| Compound | Symmetry | System | Method | Remark | Result |
|---|---|---|---|---|---|
| Sc4RhNi2Ga | R-3m | - | MACE-MPA-0 (machine-learned potential) | - | average volume per atom 17 Å³/atom |
| W2CoAl3 | No. 166 | -1.5% equibiaxial strain in (0001) | LAK | - | computed energy band gap 0.0 eV |
| LaFe2Zn2C | No. 123 | - | GGA-PBEsol | - | lowest zone-center optical phonon frequency (negative if imaginary) 128.7 cm^-1 |
| Pb4Zn3Se7 | R3m | at 4 GPa | r²SCAN | - | mean density of states in a window of roughly ±0.4 eV centred on E_F 0.076 states/eV per atom |
| tantalum phosphide | No. 109 | - | r²SCAN | - | spectral reflectance at 589 nm 47.41 %; refractive index at a wavelength of 589 nm 4.088; refractive index at a wavelength of 193 nm 2.592; extinction coefficient κ (λ = 193 nm) 2.552 |
| CdGa2PbAs4 | No. 121 | - | r²SCAN | - | bulk modulus K 59 GPa |
| Sr2Zn2InGa5 | No. 5 | - | HSE06 | - | formation energy from the elements -0.4 eV atom⁻¹ |
| HfTa2SnSe8 | P2/m | - | BEEF-vdW | - | mean density of states in a window of roughly ±0.4 eV centred on E_F 0.248 states/eV per atom |
| Mg2LaSmCu4 | No. 187 | ε = +1% along [0001], all other strain components zero | GGA-PBEsol | - | net magnetization 0.8 μB/atom |
| Hf2SnSSe5 | No. 156 | +2% equibiaxial strain in (0001) | LDA | - | directionally averaged hole effective mass (harmonic mean) 0.265 m₀ |
| Sr2ZrO2Se2 | No. 139 | - | r²SCAN | - | directionally averaged hole effective mass (harmonic mean) 0.445 m₀; median ħω of optical transitions 6.421 eV |
| Al5N2As2Sb | R3m | - | r2SCAN+D3(BJ) | doubtful: it includes the strain energy of another functional's geometry | formation energy from the elements -0.4 eV atom⁻¹ |
| Pt2NiSn | No. 123 | - | SevenNet-l3i5 (machine-learned potential) | - | second-order elastic constant C44 52.46 GPa; VRH Poisson's ratio 0.372; speed of sound (longitudinal, polycrystalline) 4.063 km s⁻¹; aggregate shear-wave velocity V_S 1.834 km s⁻¹; θ_D from the mean sound velocity 246.1 K |
| La4SnPTe2 | P2/m | - | r²SCAN | - | mean density of states in a window of roughly ±0.2 eV centred on E_F 0.325 states/eV per atom |
| HfZr4In | No. 123 | - | r²SCAN | - | bulk modulus K 96 GPa |
| KAu2PSe4 | I222 | - | GGA-PBEsol | - | computed E_g^dir 0.557 eV |